Computed values

- F3 H6 La1 Y2 (R-3m, No. 166): SevenNet-l3i5 (machine-learned potential) cell volume per atom 15.0 Å3/atom
- TiZrSn₂S₈ (titanium zirconium tin sulfide) (C2/m, No. 12): GGA-PBEsol mass density 3.944 g/cm^3, average nearest-neighbor distance 2.485 Å, unit-cell edge length a 12.34 Å, b 7.296 Å, lattice constant c 7.071 Å, interaxial angle β in the conventional cell 123.1 deg
- ordered Al₀.₆Ga₀.₄N (R-3m, No. 166), Si_Ga, Si doping level: 25%: PBE+D3 calculated energy gap between occupied and unoccupied states 0.000 eV
- FePt2Ni (P4/mmm), (110) surface, 7.7 Å film: MACE-MPA-0 (machine-learned potential) surface energy γ 2.05 J m⁻²